When a (100)-oriented orthorhombic BiBa2KO5 surface in Immm, no. 71 (8.6 Å thick film) is calculated with HISS+SOC, the ionization potential is 5.4 eV.

We ran r²SCAN on the (11-20) surface of Tl3AsSe3 in R3m (14.7 Å film) and found that its ionization potential is 4.8 eV.

When a (110)-oriented monoclinic ZnCaAs surface in C2/m, no. 12 (11.6 Å thick film) is calculated with HISS, the theoretical direct band gap is 0.819 eV.

When a Hg-on-Li substitution (9-fold site) in α-lithium antimonide (x_Hg = 16.7%) is calculated with r²SCAN (remark: doubtful), the atomic volume change ΔΩ/Ω0 is 2.365 %.

We ran mBEEF on trigonal Cu2IrMg3 in P-3m1, no. 164 and found that its DOS near EF (about ±0.4 eV) is 0.306 states/eV per atom.

When Cu2CdSiTe4 in Pmn21 is calculated with LDA, the theoretical bandgap is 0.3 eV.

When a (110)-oriented cubic ZnPtHfMg surface in F-43m, no. 216 (9.1 Å thick film) is calculated with LDA, the electron work function is 4.3 eV.

When orthorhombic CdCu2GeSe2Te2 in Fmm2, no. 42 is calculated with r²SCAN+SOC, the DOS near EF (about ±0.4 eV) is 0.089 states/eV per atom.